BiGaO3 (space group I4/mcm, tetragonal), on the lattice of BiAlO3 by r2SCAN meta-GGA => nearest-neighbor distance averaged over all atoms 2.009 Å, Ga-site bond length averaged over the 6 nearest neighbours 1.917 Å